First-principles data

zincite (zinc oxide), selenium-for-oxygen substitution, charge +1, spin 1/2, about C1 symmetry, nucleus: Zn with 3 O at 1.93 to 1.95 Å and 1 Se at 2.39 Å, 2.39 Å from the atom with the most spin
functional: PBEsol on HSE06 geometries
quadrupole coupling eQVzz/h of ⁶⁷Zn: 26.6 MHz
net spin on the atom (in its Voronoi cell): 0.027 electrons

dissociative electron ionisation of an isolated InFI molecule giving neutral InF, I⁺ and 2 outgoing electrons
functional: r²SCAN-D4//ωB97X-D3(BJ)
remark: not checked against measurements
thermochemical threshold energy at 0 K: 11.33 eV

Ru(CH₃)F₄* + H* → RuF₄* + CH₄* on Al-terminated RuAl(100)
functional: optB88-vdW//rev-vdW-DF2
remark: this method puts whole depositions too far uphill
reaction energy (each species adsorbed separately): -0.25 eV

W(CO)6 adsorbed on Si-terminated tetragonal WSi2(112)
functional: optB88-vdW//rev-vdW-DF2
remark: the same calculation in rev-vdW-DF2 missed its lab check on binding energies
harmonic free energy of adsorption at 10 Pa (200 °C): 0.58 eV
harmonic free energy of adsorption at 10 Pa (300 °C): 0.88 eV
harmonic free energy of adsorption at 10 Pa (400 °C): 1.17 eV